Computed values

CrB<sub>2</sub> (chromium diboride) in R-3m, (11-20) facet, 5.8 Å film by PBEsol+DMFT => largest paramagnetic-state d-shell local moment at long times 0.729 μ_B, maximum instantaneous local moment of a d shell 2.037 μ_B, quasiparticle mass enhancement 1.554
MoTaSe<sub>4</sub> in Pm, atomically thin sheet, 1 layer by PBEsol+DMFT => largest paramagnetic-state d-shell local moment at long times 0.217 μ_B, maximum instantaneous local moment of a d shell 1.782 μ_B, quasiparticle mass enhancement 1.096